## cubic MgAu2Gd (space group Fm-3m)
HSE06 results
atomic volume: 21.2 Å³/atom